r²SCAN+rVV10 gives (La, H)-codoped Pbcn HfO2 with 3.12% of the cations replaced by La and 1.56% of the anions by H (stress-free, one quasi-random Hf31LaO63H cell) a CN_eff(H) of 2.7 and an average bond length of H of 2.080 angstrom.